DFT results

r2SCAN gives the neutral point defect F_{i} in elpasolite K2NaCrF6 (30-atom cell) a total spin magnetic moment of the cell of 8 μB and a maximum site-projected spin moment of 2.533 μB.
LDA predicts that the (100) surface of RuIr5 (Cmmm) (5.7 Å film) has a work function φ of 5.15 eV.
r2SCAN predicts that Mg4ZrAg5 (P4/mmm, No. 123) has a cell volume per atom of 18.4 Å³ per atom.
r2SCAN predicts that H substituting for O in stishovite (SiO2) (P42/mnm) (25% H) (remark: doubtful) has a unit cell dimension a of 4.421 Å.
HSE06 gives the (100) surface of RhCo2Pt (I-4m2, No. 119) (5.5 Å film) (remark: doubtful: it includes the strain energy of another functional's geometry) a specific surface energy of 1.84 J m⁻².
HSE06 gives the point defect Ti_{Ta} in TaW2Mo3 (P4/mmm, No. 123) (1 in 4) (remark: doubtful) a substitution energy of 0.05 eV.
HSE06+D3(BJ) predicts that an ultrathin sheet of tantalum ditelluride (TaTe2) (R3m, No. 160) (3 layers) has a near-Fermi-level density of states (DOS, window half-width ≈ 0.2 eV) of 0.739 states/eV per atom.
LDA gives ZrSnTe4 (Imma, No. 74) a near-Fermi-level density of states (DOS, window half-width ≈ 0.4 eV) of 0.547 states/eV per atom.
BLYP predicts that the neutral point defect V_{Ir} in BaIr2O6 (P-31m, No. 162) (27-atom cell, from the pure elements) (remark: doubtful: it includes the strain energy of another functional's geometry) has a formation energy of 3.87 eV.
r2SCAN predicts that PtCu6Zn (P4/mmm, No. 123) has a near-Fermi-level density of states (DOS, window half-width ≈ 0.4 eV) of 0.279 states/eV per atom.
PBEsol predicts that the point defect In_{Mg} in MgMoPt6 (P4/mmm, No. 123) (1 in 4) has a near-Fermi-level density of states (DOS, window half-width ≈ 0.4 eV) of 0.696 states/eV per atom.
LDA predicts that LaCo2B2 (I4/mmm, No. 139) has a near-Fermi-level density of states (DOS, window half-width ≈ 0.2 eV) of 0.424 states/eV per atom.